Computed values

Q: What does PBE0-D3(BJ) on a saddle from the learned potential OrbMol-v2 give for the gas-phase reaction MoO2(acac)2 + C6H5OH → MoO2(OC6H5)(acac) + Hacac (second reactant: a molecular model of a phenolic hydroxyl; surface modeled: an oxidised carbon mask, or a resist; Hacac: acetylacetone (enol), acac: acetylacetonate) (remark: not checked against measurements; DFT didn't confirm this saddle)?
A: The electronic energy change from the separated reactants to the transition structure on the singlet potential energy surface is -10.3 kJ/mol.